DFT results

Q: What does PET-MAD-S 1.6+D3(BJ) (machine-learned potential) give for rhombohedral BiSb<sub>3</sub>Se<sub>6</sub> (No. 160)?
A: The modulus of rigidity (Hill average) is 21.75 GPa, the Hill-averaged Young's modulus is 54.72 GPa, the C<sub>11</sub> is 77.94 GPa, the C<sub>12</sub> is 22.87 GPa, the C<sub>13</sub> is 23.96 GPa and the C<sub>33</sub> is 48.89 GPa.